Calculated properties

La5Tl3 (No. 140) by r2SCAN → states at the Fermi level per eV per atom of its element (La 5d) 0.75, states at the Fermi level per eV per atom of its element (La 4f) 0.076, states at the Fermi level per eV per atom of its element (Tl 6s) 0.016, states at the Fermi level per eV per atom of its element (Tl 6p) 0.43
Ho3Ag4Sn4 (Immm) by r2SCAN → resistivity times mean free path along worst axis 65.5 ×10⁻¹⁶ Ω m²
C12H20N10O6Zn (No. 2) by r2SCAN+rVV10 → bulk over shear modulus 3.33, longitudinal sound speed 4.48 km/s, transverse sound speed 2.08 km/s, mean sound speed 2.34 km/s, Debye temperature 332 K, minimum lattice thermal conductivity 1.1 W/(m K)
CuAlTeO6 (No. 102) by r2SCAN → energy of formation -1.57 eV/atom
CaMgZn2Ga2 (No. 164) by r2SCAN → elastic constant (C11) 152 GPa, elastic constant (C12) 37.0 GPa, elastic constant (C13) 23.5 GPa, elastic constant (C33) 82.7 GPa, elastic constant (C44) 26.1 GPa, elastic constant (C14) 3.6 GPa
AgScZrSe4 (No. 74) by r2SCAN+rVV10 → distance to the next valence band 0.00 eV
CsNbSBr4 (C2) by r2SCAN+rVV10 → mean electron mass 2.00 m_e
BaCa2Zn2Ge2 (No. 166) by r2SCAN → field gradient Vzz (Ge) -5.74 ×10²¹ V/m², field gradient's asymmetry (Ge) 0.00, quadrupole coupling size (Ge) 27.2 MHz, highest NQR line (Ge) 4.53 MHz
NH4Sn(SO4)F (P21/c) by r2SCAN+rVV10 → elastic constant (C46) 3.2 GPa
TiAl3-type Pd3Tl by r2SCAN → mean Bader basin volume (Pd) 16.2 Å³, mean Bader basin volume (Tl) 17.4 Å³
Ti4TaFe5 (No. 123) by r2SCAN → field gradient Vzz (Ta) 2.97 ×10²¹ V/m², field gradient's asymmetry (Ta) 0.45, quadrupole coupling size (Ta) 228 MHz, highest NQR line (Ta) 47.8 MHz
Bi3TaO7 (P-1) by HSE06 → computed least direct gap 3.93 eV, computed band gap with spin-orbit coupling 3.36 eV, computed least direct gap with spin-orbit coupling 3.41 eV
Cu3SiS4 (I-42m) by r2SCAN → absorption of a small sphere in water (400 to 700 nm) 1.6 μm²/μm³, absorption of a small sphere in water (700 to 1350 nm) 18 μm²/μm³
Fe3Pt (Fm-3m) by r2SCAN → energy of formation -0.18 eV/atom
Ag3MoCl7 (No. 8) by r2SCAN+U+rVV10 → electron mass (along b) 0.73 m_e, electron mass (at 8° from the normal to the bc plane) 3.4 m_e, electron mass (at 8° from c) 5.2 m_e
CaY4 (I4/m) by r2SCAN → elastic constant (C16) -11.2 GPa